First-principles data

Crystal & Case & Method & Remark & Result \\
\hline
gas-phase reaction HfCp2Cl2 + SiH3NHSiH3 → Hf(N(SiH3)2)CpCl2 + CpH & second reactant: a molecular model of an imide bridge; surface modeled: silicon nitride & transition-state theory with Eckart tunneling on PW6B95-D3(BJ)//ωB97X-D3(BJ) & not checked against measurements & decadic logarithm of the reaction rate constant in cm³ per molecule per second at 100 °C in the high-pressure limit -33.4; decadic logarithm of the reaction rate constant in cm³ per molecule per second at 200 °C in the high-pressure limit -29.9; decadic logarithm of the reaction rate constant in cm³ per molecule per second at 300 °C in the high-pressure limit -27.5; decadic logarithm of the reaction rate constant in cm³ per molecule per second at 400 °C in the high-pressure limit -25.8 \\
dissociative attachment process e + Mo(O)H → H⁻ + MoO in the gas phase & - & CCSD(T)//ωB97X-D3(BJ) & not checked against measurements; some of this molecule's thresholds have a large triples correction & thermodynamic threshold (T = 0 K) 2.25 eV \\
amorphous indium gallium zinc oxide with an atomic ratio of In:Ga:Zn = 3:2:1 & O atom (bonded to 1 In, 1 Ga and 2 Zn at 1.79 to 2.26 Å), pristine structure from quench run 1 & LAK on r2SCAN geometries & such values missed their lab check; a learned potential made the glass; the sign means little, as η is near 1 & NQCC C_Q for ¹⁷O -2.40 MHz \\
clean (010) face of orthorhombic NiSi (Pnma, shortest axis b) & surface Si atom (bonded to 4 Ni and Si, and to C of the adsorbate; 0.2 Å above the adsorbate-free surface's top heavy atom) beside reacted AlMe2(OiPr) (split into C4H10AlO (on Ni and Si) and CH3 (on Si)), surface coverage 0.44 nm⁻² & r2SCAN+rVV10 & the thin slab distorts; the surface is metastable, as it has a lower form; other products may be lower & shortest Si–Ni bond length 2.23 Å; longest Si-Ni bond distance 2.49 Å; Si–Si bond length 2.50 Å; interatomic distance of the Si-C bond (substrate to adsorbate) 1.89 Å \\
gas-phase reaction Ir(CO)3(NO) → Ir(CO)2(NO) + CO & - & a collision-limit estimate on ωB97M-V//PBE0-D3(BJ) & not checked against measurements & log10 of the upper limit to the high-pressure-limit rate constant (s⁻¹) at 200 °C 6.3; log10 of the upper limit to the high-pressure-limit rate constant (s⁻¹) at 300 °C 8.4; log10 of the upper limit to the high-pressure-limit rate constant (s⁻¹) at 400 °C 9.9 \\
gaseous MnCl⁺ & sextet, cation of: manganese monochloride & ωB97X-D3(BJ) & - & E_ZPE 0.030 eV; harmonic vibrational wavenumber 488 cm^-1 \\
gaseous diisopropylzinc (Zn(iPr)2) & C atom (bonded to H, 2 C and Zn; one of 2 alike), isolated molecule & r2SCAN ΔSCF on r2SCAN+rVV10 geometries & its lab check passed, but lacked some of these elements & C 1s CEBE (vs. vacuum, calibrated to one measured line) 289.43 eV; C 1s core-level shift with respect to C bound to 4 H atoms in gaseous CH4 -1.41 eV; C 1s BE shift, initial-state part (reference: C bonded to 4 H in gas-phase CH4) 0.15 eV; C 1s BE shift due to final-state effects, referenced to C with 4 bonded H neighbors in CH4 vapor -1.56 eV \\
isolated neutral Sb–Re atom pair & zero of energy at infinitely separated atoms, lowest electronic state obtained & scalar-relativistic CCSD(T) & not checked against measurements; lacks spin-orbit coupling, which matters here; less sure, as one determinant describes the pair poorly & pair potential V(r) at r = 2.4 Å -1.507 eV \\
an isolated pair of neutral Be and Mo atoms & lowest electronic state found, the interaction energy over the bare nuclei's repulsion & scalar-relativistic r2SCAN & not checked against measurements & φ(r = 0.1 Å) 0.472; φ(r = 0.125 Å) 0.406; φ(r = 0.15 Å) 0.352; φ(r = 0.2 Å) 0.274; φ(r = 0.25 Å) 0.223; φ(r = 0.3 Å) 0.182 \\
Na (single atom) / free-standing pristine 1L InSe & - & r2SCAN+rVV10 & this method missed its lab check; may not be converged & E_ads at the most favorable site, referenced to the isolated atom, positive for binding 1.28 eV; saddle-point energy for permeation relative to the free atom 1.07 eV; adsorption energy at the most stable site relative to bulk Na, negative if more stable than the bulk -0.15 eV; ΔE_TS for passing through the sheet (ref. bulk Na) 2.21 eV \\
bare Cu(111) & B atom (bonded to 2 Cl, and to 2 Cu of the surface) of intact adsorbed BCl2, coverage 1.14 per nm² & r2SCAN+rVV10 & - & shortest B–Cl bond length 1.80 Å; longest B-Cl bond distance 1.81 Å; minimum B–Cu bond distance to the substrate 2.09 Å; B-Cu bond length to surface (max) 2.10 Å; vertical position with respect to the top non-H surface atom prior to adsorption 1.7 Å \\
fluorite calcium fluoride & tungsten interstitial & DD-RSH-CAM & a lower state may be missing; spin-orbit coupling matters here, and is left out; less sure for a partly filled d or f shell; the host's gap may be too wide; this method missed its lab check & (0/1+) donor level above the valence band 10.72 eV; (0/1+) donor level below the conduction band 2.62 eV \\